Compound, Space group, Case, Functional, Computed band gap [eV]
Pb4SSe3 (010), No. 12, 8.6 Å thick layer, hybrid DFT (HSE06), 1.78
TiNbC (11-20), No. 160, 6.2 Å thick layer, hybrid DFT (HSE06), 0.00
YZnGa3, -, "thin (100)-oriented layer, around 8 angstroms thick, outermost gallium swapped out for indium", HSEsol, 0.00
VRu3, P63/mmc, -, hybrid DFT (HSE06), 0.00